| compound | space group | functional | remark | theoretical band gap E_g [eV] |
|---|---|---|---|---|
| orthorhombic Hf2SrF11 | Ibam | HSE06 | - | 0.00 |
| trigonal BiSn2Rb2Sb | P3m1 | HSE06 | - | 0.35 |
| Cu2MgO4 | I41/amd | HSE06 | - | 2.47 |
| tetragonal Fe2Ni2SrO7 | I4/mmm | HSE06 | - | 0.00 |
| KSnVTe4 | Pm | HSE06 | HSE06 closes the semilocal gap, though in our runs on magnetic salts it nearly always widened so narrow a gap, so its electrons may have settled in another state | 0.00 |
| orthorhombic Ni2MgLa2 | Cmmm | r2SCAN | - | 0.00 |
| Li2Pd4HgGe | R-3m | r2SCAN | - | 0.00 |
| monoclinic ErPm2Li3Se6 | C2/m | r2SCAN | 4f levels left out | 1.85 |